Computed values

According to DFT-HSE06, Cr23C6 [Fm-3m] has an enthalpy of formation of 0.78 eV atom⁻¹. Experiment gives Cr23C6 (Fm-3m) a formation enthalpy of -327 kJ/mol (298 K).
According to WC, rock-salt SnAs [Fm-3m] (remark: doubtful: it includes the strain energy of another functional's geometry) has an enthalpy of formation of -0.10 eV atom⁻¹.
According to PET-OMat-S (machine-learned potential), Pd3CuGa2 [P4/mmm] has an enthalpy of formation of -0.48 eV atom⁻¹.
At the DFT (LDA) level, Sr2TaN3 [C2/c] (remark: doubtful: it includes the strain energy of another functional's geometry) shows an enthalpy of formation of -1.43 eV atom⁻¹.
At the mBEEF level, In5Ga3Te4Se4 [Cm] (remark: doubtful: it includes the strain energy of another functional's geometry) shows an enthalpy of formation of -0.41 eV atom⁻¹.
According to DFT-r2SCAN, Ti5Rh4Pt [P4/mmm] has an enthalpy of formation of -0.82 eV atom⁻¹.
According to DFT-PBEsol, Co11Si5 [Pm-3m] has an enthalpy of formation of -0.38 eV atom⁻¹.
At the DFT-PBEsol level, Sr4CrMoO8 [Cmmm] (remark: doubtful) shows an enthalpy of formation of -2.65 eV atom⁻¹.
At the BEEF-vdW level, TaNi2Al2Ge [I4/mmm] shows an enthalpy of formation of -0.38 eV atom⁻¹.
At the PET-OMAD-S (machine-learned potential) level, PtAgBi2 [P-3m1] shows an enthalpy of formation of -0.14 eV atom⁻¹.
At the PET-MAD-S 1.6 (machine-learned potential) level, Cu2ZnGeSe4 [I-4] shows an enthalpy of formation of -0.44 eV atom⁻¹.
According to r2SCAN+SOC, RhPt8Al2 [C2/m] (remark: doubtful: it includes the strain energy of another functional's geometry) has an enthalpy of formation of -0.46 eV atom⁻¹.
At the DFT-r2SCAN level, Cd4TeSe2S [Cm] shows an enthalpy of formation of -0.70 eV atom⁻¹.
At the BEEF-vdW level, full-Heusler TiMn2Ge [Fm-3m] (remark: doubtful: it includes the strain energy of another functional's geometry) shows an enthalpy of formation of -0.33 eV atom⁻¹.
According to LAK, InAl4BP6 [Cm] (remark: doubtful: it includes the strain energy of another functional's geometry) has an enthalpy of formation of -0.48 eV atom⁻¹.
At the DFT (LDA) level, SnGe3 [R-3] (remark: doubtful: it includes the strain energy of another functional's geometry) shows an enthalpy of formation of 0.14 eV atom⁻¹.
According to PET-MAD-S 1.6 (machine-learned potential), In4AlAs3Sb2 [Cm] has an enthalpy of formation of -0.33 eV atom⁻¹.
At the DFT-r2SCAN level, Sc8Pt4Cu2ZnCd [P2/m] shows an enthalpy of formation of -0.86 eV atom⁻¹.
At the DFT-r2SCAN level, BaMgAuAg [R3m] shows an enthalpy of formation of -0.48 eV atom⁻¹.
According to DFT-HSE06, Cu2Ge [P4/nmm] (remark: doubtful: it includes the strain energy of another functional's geometry) has an enthalpy of formation of 0.07 eV atom⁻¹.
At the DFT-r2SCAN level, MgHfPtPd [F-43m] shows an enthalpy of formation of -0.92 eV atom⁻¹.
According to DFT-r2SCAN, Sr3Y2Pt4 [C2/m] has an enthalpy of formation of -0.91 eV atom⁻¹.
According to rVV10, TaMoReSe6 [Cm] has an enthalpy of formation of -0.56 eV atom⁻¹.
At the DFT-r2SCAN level, ZrTiCo2Ni12 [I4/mmm] shows an enthalpy of formation of -0.16 eV atom⁻¹.
According to DFT-r2SCAN, SrNiCu2 [R-3m] has an enthalpy of formation of -0.04 eV atom⁻¹.
According to SevenNet-l3i5 (machine-learned potential), Mn4PdNi5 [Pmmm] (remark: doubtful: it relaxed to a cell whose proportions differ from the given one's by over 8%) has an enthalpy of formation of -0.07 eV atom⁻¹.
According to DFT-r2SCAN, YScGa6Al4N12 [C2] has an enthalpy of formation of -1.11 eV atom⁻¹.
At the MACE-MPA-0 (machine-learned potential) level, Ni2AuGa [Pmma] shows an enthalpy of formation of -0.21 eV atom⁻¹.
At the BEEF-vdW level, Ti2VGe2 [P4/mbm] (remark: doubtful: it includes the strain energy of another functional's geometry) shows an enthalpy of formation of -0.51 eV atom⁻¹.
At the HSE06+D3(BJ) level, VSiTe [P4/nmm] (remark: doubtful: it includes the strain energy of another functional's geometry) shows an enthalpy of formation of -0.41 eV atom⁻¹.
At the DFT-HSE06 level, Cu7GaAl4 [P-1] (remark: doubtful: it includes the strain energy of another functional's geometry) shows an enthalpy of formation of -0.18 eV atom⁻¹.
At the DFT-PBEsol level, Sc6SiSe5 [C2/m] shows an enthalpy of formation of -1.58 eV atom⁻¹.